HSE06 gives Sr2Pd3O5 [#65] a formation energy of -1.4 eV/atom.